{"formula": "ZrWFe4", "sg": "F-43m", "xc": "r2SCAN meta-GGA", "V/N [Å³/atom]": 13.9}
{"formula": "CaMg6Si2", "sg": "P4/mmm, #123", "xc": "r2SCAN meta-GGA", "V/N [Å³/atom]": 21.9}
{"formula": "Cs2PdPu3O12", "sg": "C2/m, #12", "xc": "r2SCAN meta-GGA", "V/N [Å³/atom]": 17.5}
{"formula": "SrPb2PuO6", "sg": "C2/m, #12", "xc": "r2SCAN meta-GGA", "V/N [Å³/atom]": 17.1}
{"formula": "Sc8Ni2In", "sg": "C2/m, #12", "xc": "r2SCAN meta-GGA", "V/N [Å³/atom]": 21.6}
{"formula": "Tl3Rh3NpS8", "sg": "R-3m, #166", "xc": "r2SCAN meta-GGA", "V/N [Å³/atom]": 22.0}
{"formula": "La4Rh4Ge3", "sg": "C2/c, #15", "xc": "r2SCAN meta-GGA", "V/N [Å³/atom]": 21.4}
{"formula": "Ti2IrGa", "sg": "Cmmm, #65", "xc": "r2SCAN meta-GGA", "V/N [Å³/atom]": 15.1}